Calculated properties

## orthorhombic Na3Sr2CaSb2Bi (Amm2)
DFT (PBEsol) results
lattice parameter a: 4.800 angstrom
b: 13.94 angstrom
unit cell dimension c: 8.198 angstrom
D_calc: 4.459 g/cc
mean nearest-neighbour distance: 3.205 angstrom
shortest interatomic contact: 3.094 angstrom

## orthorhombic Zn2MnPN4 (Fmm2), Al_Zn, 1 in every 8 substituted
hybrid DFT (HSE06) results
remark: doubtful: it includes the strain energy of another functional's geometry
energy of substitution: -3.02 eV